Simulation summary

Y₂PSe (R3̄m) | r2SCAN meta-GGA | critical temperature Tc (Coulomb pseudopotential μ* = 0.10): 0.00 K | critical temperature Tc (Coulomb pseudopotential μ* = 0.16): 0.00 K
PdSbSe (P2₁3) | PBEsol + spin-orbit coupling | critical temperature Tc (Coulomb pseudopotential μ* = 0.10): 0.32 K | critical temperature Tc (Coulomb pseudopotential μ* = 0.16): 0.00 K
Ca2Pd2In (C2/c) | r2SCAN meta-GGA | critical temperature Tc (Coulomb pseudopotential μ* = 0.10): 0.00 K | critical temperature Tc (Coulomb pseudopotential μ* = 0.16): 0.00 K
ThCu2 (P6/mmm) | PBEsol + spin-orbit coupling | critical temperature Tc (Coulomb pseudopotential μ* = 0.10): 1.2 K | critical temperature Tc (Coulomb pseudopotential μ* = 0.16): 0.35 K
Ni₂B (I4/mcm) | r2SCAN meta-GGA | critical temperature Tc (Coulomb pseudopotential μ* = 0.10): 0.00 K | critical temperature Tc (Coulomb pseudopotential μ* = 0.16): 0.00 K
YHg₃ (P6₃/mmc) | r2SCAN meta-GGA | critical temperature Tc (Coulomb pseudopotential μ* = 0.10): 1.6 K | critical temperature Tc (Coulomb pseudopotential μ* = 0.16): 0.67 K
LaRhSn (P-62m) | PBEsol + spin-orbit coupling | critical temperature Tc (Coulomb pseudopotential μ* = 0.10): 4.7 K | critical temperature Tc (Coulomb pseudopotential μ* = 0.16): 2.5 K
Ca₂Zn₆Ge₃ (P6̄2m) | r2SCAN meta-GGA | critical temperature Tc (Coulomb pseudopotential μ* = 0.10): 0.85 K | critical temperature Tc (Coulomb pseudopotential μ* = 0.16): 0.17 K